Simulation summary

PW91 gives a sheet of InTe (+2% biaxial strain in its plane) a conduction band minimum below the vacuum level of 4.36 eV.
LDA gives a two-dimensional crystal of HfZr2S6 (uniaxial strain of +1.5% in the sheet plane, transverse to the shortest primitive vector) a conduction band minimum below the vacuum level of 5.51 eV.